According to r2SCAN+rVV10, a surface Ru atom (bonded to 9 Ru, and to O of the adsorbate; 0.1 Å above the adsorbate-free surface's top heavy atom; one of 4 alike) beside reacted O2 (split into 2 × O (on Ru)) on bare Ru(0001) surface (coverage 0.99 per nm²) (remark: other products may be lower) has a shortest bond length Ru-Ru of 2.57 Å, a longest bond length Ru-Ru of 2.84 Å and a bond length Ru-O (to the adsorbate) of 1.98 Å.